Computed values

DFT-PBEsol predicts that 10 µm of 3C-GaN, doped to 2e16 cm⁻³ has a formation energy relative to the binaries of 6.5 meV atom⁻¹.